DFT results

1. a free-standing (100) film of 8 cation layers cut from tetragonal (P42/nmc) HfO2, indexed on a 3.6 × 3.6 × 5.2 Å cell, with 3 × (O replaced by 2 F) on each face per 37 Å² cell: r2SCAN+rVV10 (remark: not checked against measurements; it may have no barrier to the lower form; only metastable) effective coordination number in cation layer 7, counted from the surface with the higher vacuum level 6.9, effective coordination number in cation layer 8, counted from the surface with the higher vacuum level 5.8